Computed values

Crystal; Symmetry; Method; Result
Al3Au2NiZrSc2; Amm2; r2SCAN; "shortest Ni–Al bond length 2.51 Å; shortest Au–Al bond length 2.68 Å; shortest Zr–Ni bond length 2.71 Å; shortest Sc–Ni bond length 2.74 Å"
CrZnNaO4; I-4; r²SCAN+U; "shortest Cr–O bond length 1.70 Å; shortest Zn–O bond length 1.94 Å; shortest Na–O bond length 2.32 Å"